MgPt2Ge [Cmcm] by r2SCAN => reflectance (450 nm) 51 %, reflectance (550 nm) 52 %, reflectance (633 nm) 56 %, reflectance (650 nm) 57 %
monoclinic Ca3AuSn3 [C2/m, No. 12] by r2SCAN => mean Bader charge (Ca) 1.38 e, mean Bader charge (Au) -1.29 e, mean Bader charge (Sn) -0.95 e
orthorhombic TlCu2Br2Cl [Cmcm, No. 63] by HSE06 => calculated least direct gap 3.44 eV, calculated band gap with spin-orbit coupling 3.04 eV, calculated least direct gap with spin-orbit coupling 3.25 eV
Ba3Al10TiO20 [C2/m] by r²SCAN shifted to the HSE06 gap => refractive index at long wavelengths 1.73, electronic permittivity 2.99, refractive index at 589 nm 1.75, birefringence at long wavelengths 0.040, birefringence at 589 nm 0.045, Abbe number 52